Formula  Space group  System  Method  Remark  Result  measured
Mg2SnGeO6  R3, rhombohedral  -  GGA-PBEsol  -  C33 298.0 GPa; C44 100.3 GPa; orientationally averaged effective hole mass (harmonic average) 2.056 mₑ  -
MoRhIr2  P3m1, trigonal  -  GGA-PBE  -  calculated electronic band gap 0.0 eV  -
half-Heusler HfPtGe  F-43m, cubic  -  PET-MAD-S 1.6 (machine-learned potential)  -  average volume per atom 19 Å³ per atom  -
cubic Li3Bi  Fm-3m, cubic  -  GGA-PBE  doubtful  static dielectric constant 28  -
KLaTi2O6  Amm2, orthorhombic  -0.5% biaxial strain in the (001) plane  PET-OMAD-S (machine-learned potential)  -  average volume per atom 12 Å³ per atom  -
Hf2TiMoN4  R3m  -  PET-OMAD-S (machine-learned potential)  -  average volume per atom 10 Å³ per atom  -
α-Ti  P63/mmc  +0.8% biaxial strain in the (0001) plane  GGA-PBEsol  -  cell parameter a 2.920 Å; cell parameter along the c axis 4.549 Å; calculated density 4.734 g/cm^3; average distance from each atom to its closest neighbor 2.831 Å; minimum first-shell distance around Ti 2.831 Å; d_max from Ti to its first coordination shell 2.920 Å  unstrained Ti (P63/mmc): density = 4.5 g/cm³ (wire); unstrained Ti (α (hcp), P63/mmc): a = 2.95, c = 4.681 Å (XRD)
Chevrel-phase Mo6AgS8  -  +0.75% uniaxial strain along [1-100]  GGA-PBE  doubtful  average DOS within approximately ±0.4 eV of the Fermi level 0.542 states/eV per atom  -
TaW3Mo2  Cm  -1% uniaxial strain along [010]  DFT-LDA  -  average DOS within approximately ±0.2 eV of the Fermi level 0.421 states/eV per atom; energy relative to the unstrained structure 1.753 meV/atom; uniaxial tensile stress (negative in compression) -3.535 GPa  -
BAlAsSb  P3m1, trigonal  -  r²SCAN  -  average DOS within approximately ±0.2 eV of the Fermi level 0.225 states/eV per atom; average Fermi velocity 5.351 10⁵ m/s  -
Hf8C5  R-3m, rhombohedral  -1% biaxial strain in the (0001) plane  r²SCAN  -  cell parameter a 6.477 Å; cell parameter along the c axis 16.04 Å; calculated density 12.72 g/cm^3; average distance from each atom to its closest neighbor 2.256 Å; minimum first-shell distance around C 2.245 Å; d_max from C to its first coordination shell 2.301 Å  -
InGa2PAs2  P3m1, trigonal  -  GFN1-xTB (tight binding)  -  min. optical phonon freq. at Γ (imag. as negative) 31.71 cm⁻¹  -
GaAl6N7  R3m  +3% biaxial strain in the (0001) plane, other dimensions held  r2SCAN+D3(BJ)  -  me* 0.27 mₑ  -
MoSn2  P6222, hexagonal  -  DFT-LDA  -  calculated electronic band gap 0.2 eV  -
Hg2AsI  R3m, rhombohedral  -  DFT-LDA  -  average DOS within approximately ±0.2 eV of the Fermi level 0.098 states/eV per atom  -
SrPbTi2O6  P4/mmm, tetragonal  -1% biaxial strain in the (001) plane  GGA-PBE  -  average volume per atom 12 Å³ per atom  -